DFT results

formula, symmetry, theory, remark, highest zone-center phonon frequency [cm-1]
Ni6GeSi2, P-62m, MACE-MPA-0 (machine-learned potential), without LO-TO splitting, 371